Cs4WS5 (P213) by HSE06 hybrid DFT → calculated energy gap 1.53 eV
FeInHf2O6 (P21/c) by r2SCAN+U → ρ 7.55 g/cm^3, energy above the lowest-energy combination of other phases 67 meV/atom
V2SrO5 (C2/c) by a test of r2SCAN+U's magnetic order (no splitting calculated) (remark: not an altermagnet, but too close in energy to one to be ranked) → HSE06-calculated average altermagnetic (AM) splitting of opposite-spin bands 0.000 eV
Co2Fe6VO8(PO4)3 (P1) by r2SCAN+U → ρ 4.20 g/cm^3, energy above the lowest-energy combination of other phases 15 meV/atom
MoGaCuO5 (P4/nmm) by r2SCAN meta-GGA → ρ 4.52 g/cm^3, energy above the lowest-energy combination of other phases 159 meV/atom, atomization energy per atom 4.96 eV/atom
Be2PN3 (Cmc2_1) by r2SCAN meta-GGA → net spin moment 0.00 μB per atom
In3YO3 (P3) by r2SCAN meta-GGA → calculated energy gap 0.00 eV
MnTl2F6 (F-43m) by HSE06 hybrid DFT → calculated energy gap 2.63 eV
Mo2AlFe5O12 (R3) by r2SCAN+U → net spin moment 0.00 μB per atom
SnFeLaO5 (P-1) by r2SCAN+U+rVV10 → calculated energy gap 3.10 eV
YbBO3 (R-3c) by r2SCAN meta-GGA → ΔEf -3.12 eV/atom
FeGe2 (P4/mmm), double counting: fixed, bands: pbesol, kelvin: 600 by PBEsol+DMFT at 600 K with a fixed double counting → spectral weight on magnetic ions normalised to the total at the poorer edge of the DMFT energy gap, assigned 0 if there is no gap or a broad band sets it 0.00 %
S (P2/c), no spin by r2SCAN+rVV10 → ΔEf 0.03 eV/atom; vs expt.: S (β (monoclinic), P21/c): formation enthalpy 0.3 kJ/mol
Tc3HfCu3CaO12 (R-3) by r2SCAN+U → bulk modulus B0 224 GPa
(010) W2GeSi3 surface (Pmma) by r2SCAN meta-GGA → specific surface energy 2.26 J m⁻²
(CH3F)2(Cl2) (P21/c) by rev-vdW-DF2 → volume per atom 13.1 Å3/atom
V2CuSe4 (Fd-3m), double counting: fixed, kelvin: 600 by PBEsol+DMFT at 600 K with a fixed double counting, paramagnetic → band gap of the paramagnetic state from DMFT 0.0 eV, DFT+DMFT mass enhancement factor 3.00, DMFT Sommerfeld coefficient Cel/T per formula unit 48.2 mJ/(mol K²), max. long-lived local moment mz (DMFT, PM phase) 1.70 μ_B, largest equal-time local moment ⟨m_z²⟩^(1/2) from dynamical mean-field theory (DMFT) 2.32 μ_B
Ag3Sn6As (Pmc21) by r2SCAN meta-GGA → net spin moment 0.00 μB per atom
Au4Se6S2O6 (P-1) by r2SCAN+rVV10 → net spin moment 0.00 μB per atom
Os2RuO6 (P4_2/mnm), double counting: following, bands: pbesol, kelvin: 600 by PBEsol+DMFT at 600 K, paramagnetic → band gap of the paramagnetic state from DMFT 0.0 eV, DFT+DMFT mass enhancement factor 1.05, DMFT Sommerfeld coefficient Cel/T per formula unit 15.9 mJ/(mol K²), max. long-lived local moment mz (DMFT, PM phase) 0.17 μ_B, largest equal-time local moment ⟨m_z²⟩^(1/2) from dynamical mean-field theory (DMFT) 1.37 μ_B
Cs5Bi3Br10F4 (Fm-3m) by HSEsol → calculated energy gap 2.16 eV
Cu4PdAl5O10 (C2/m) by r2SCAN meta-GGA → modulus of rigidity 91 GPa, elastic modulus (E) 235 GPa
V11MnN6H2 (Pm) by r2SCAN+Gutzwiller → ratio of the Gutzwiller effective mass to the band mass 1.13, RMS local magnetic moment along one axis on the most magnetic site (Gutzwiller approximation) 1.83 μ_B
WLiSbO6 (Pbcn) by DD-r2SCANH with spin-orbit coupling → DD-r2SCANH minimum direct gap minus fundamental gap 0.00 eV